an isolated pair of neutral S and Re atoms, lowest electronic state found, relative to the separate atoms
functional: scalar-relativistic PBE0
remark: not checked against measurements; lacks spin-orbit coupling, which matters here
interaction energy at a separation of 1 Å: 125.0 eV
interaction energy at a separation of 1.1 Å: 78.11 eV
interaction energy at a separation of 1.2 Å: 49.06 eV
interaction energy at a separation of 1.3 Å: 29.26 eV
interaction energy at a separation of 1.4 Å: 16.53 eV
interaction energy at a separation of 1.5 Å: 8.346 eV

the reaction Al(CH3)Cl* → Al(CH3)* + Cl* on Al/Sc-terminated Al3Sc(111)
functional: rev-vdW-DF2
aluminum-chlorine distance in the activated complex (bond being broken): 3.18 Å
ν‡ (magnitude of the imaginary frequency, fixed slab): 42 cm⁻¹
net Bader charge of the adsorbate at the transition state: -0.43 e
ZPE correction to Ea,fwd: -0.02 eV

gas-phase ion-pair dissociation e⁻ + WO2Cl → WO2⁺ + Cl⁻ + e⁻
functional: r2SCAN-D4//ωB97X-D3(BJ)
remark: not checked against measurements
thermochemical onset at 0 K: 10.10 eV

NH* → H* + N* on the Si-terminated PtSi(011) surface (b < a < c setting)
functional: r2SCAN+rVV10//rev-vdW-DF2
remark: not checked against measurements; the surface itself rearranges
reaction energy E_rxn, non-interacting separate adsorbates: 0.57 eV